DFT results

DFT-r2SCAN gives VSe in Cmcm a Hill shear modulus of 51.71 GPa, a Hill-averaged Young's modulus of 129.0 GPa, a largest local spin magnetic moment μ_spin of 2.481 Bohr magnetons, a Voigt-Reuss-Hill Poisson ratio ν_VRH of 0.248, a v_L (polycrystal) of 5.137 km s⁻¹ and a S-wave velocity of the polycrystalline material of 2.975 km s⁻¹.